Formula, Symmetry, Theory, Remark, Result
InNaS2, P3m1, PET-MAD-S 1.6 (machine-learned potential), doubtful: the cell is unstable against strain in DFT, elastic modulus C11 86.04 GPa; elastic modulus C12 40.22 GPa; elastic modulus C13 25.62 GPa; elastic modulus C33 96.86 GPa; elastic modulus C44 -10.55 GPa
NiMo, P4/nmm, PET-OMat-S (machine-learned potential), doubtful: the cell is unstable against strain in DFT, elastic modulus C11 264.9 GPa; elastic modulus C12 225.4 GPa; elastic modulus C13 153.3 GPa; elastic modulus C33 368.6 GPa; elastic modulus C44 -514.0 GPa
SnZnNa2S4, I-42m, PBEsol+D3(BJ), -, elastic modulus C11 48.14 GPa; elastic modulus C12 48.74 GPa; elastic modulus C13 37.20 GPa; elastic modulus C33 81.68 GPa; elastic modulus C44 -10.48 GPa
PdPtHfZn, F-43m, SevenNet-l3i5 (machine-learned potential), -, elastic modulus C11 149.2 GPa; elastic modulus C12 160.8 GPa; elastic modulus C44 44.86 GPa
Rh3As2, P-3m1, HSE06 hybrid DFT, doubtful: the cell is unstable against strain in DFT, elastic modulus C11 62.27 GPa; elastic modulus C12 406.4 GPa; elastic modulus C13 148.8 GPa; elastic modulus C33 211.3 GPa; elastic modulus C44 -203.1 GPa
Zn4MoTa, F-43m, SevenNet-0 (machine-learned potential), -, elastic modulus C11 228.7 GPa; elastic modulus C12 138.8 GPa; elastic modulus C44 -9.06 GPa
Y2PdZnO6, R-3, MACE-MPA-0+D3(BJ) (machine-learned potential), -, elastic modulus C11 225.1 GPa; elastic modulus C12 168.5 GPa; elastic modulus C13 63.58 GPa; elastic modulus C33 94.39 GPa; elastic modulus C44 16.36 GPa
Cu2BaTe2, I4/mmm, PET-OMat-S+D3(BJ) (machine-learned potential), doubtful: the cell is unstable against strain in DFT, elastic modulus C11 93.08 GPa; elastic modulus C12 29.34 GPa; elastic modulus C13 35.29 GPa; elastic modulus C33 77.74 GPa; elastic modulus C44 -125.7 GPa
Nb2FeSr3O9, P-3m1, MACE-MPA-0 (machine-learned potential), -, elastic modulus C11 176.1 GPa; elastic modulus C12 110.0 GPa; elastic modulus C13 85.61 GPa; elastic modulus C33 207.0 GPa; elastic modulus C44 -12.00 GPa
GaPb2La3, P-3m1, HSE06 hybrid DFT, doubtful: the cell is unstable against strain in DFT, elastic modulus C11 49.62 GPa; elastic modulus C12 54.77 GPa; elastic modulus C13 53.06 GPa; elastic modulus C33 40.19 GPa; elastic modulus C44 -13.51 GPa
NaRbSeO4, I-4, DFT (PBEsol), -, elastic modulus C11 37.41 GPa; elastic modulus C12 19.40 GPa; elastic modulus C13 18.75 GPa; elastic modulus C33 24.09 GPa; elastic modulus C44 -0.16 GPa
PtTiGe, P-6m2, SevenNet-l3i5 (machine-learned potential), -, elastic modulus C11 146.4 GPa; elastic modulus C12 268.9 GPa; elastic modulus C13 97.94 GPa; elastic modulus C33 158.5 GPa; elastic modulus C44 34.83 GPa
Na2AlF5, P4/mmm, DFT (PBEsol), doubtful: the cell is unstable against strain in DFT, elastic modulus C11 63.30 GPa; elastic modulus C12 4.90 GPa; elastic modulus C13 9.67 GPa; elastic modulus C33 154.6 GPa; elastic modulus C44 -9.52 GPa
PdRuO2, R-3m, PET-OMAD-S (machine-learned potential), doubtful: the cell is unstable against strain in DFT, elastic modulus C11 210.4 GPa; elastic modulus C12 214.2 GPa; elastic modulus C13 153.9 GPa; elastic modulus C33 560.6 GPa; elastic modulus C44 61.19 GPa
IrScMgSi, F-43m, MACE-MPA-0 (machine-learned potential), -, elastic modulus C11 154.4 GPa; elastic modulus C12 159.6 GPa; elastic modulus C44 40.51 GPa
InAgAu2Sb, P3m1, PET-OMat-S (machine-learned potential), -, elastic modulus C11 81.49 GPa; elastic modulus C12 62.68 GPa; elastic modulus C13 63.16 GPa; elastic modulus C33 76.82 GPa; elastic modulus C44 18.36 GPa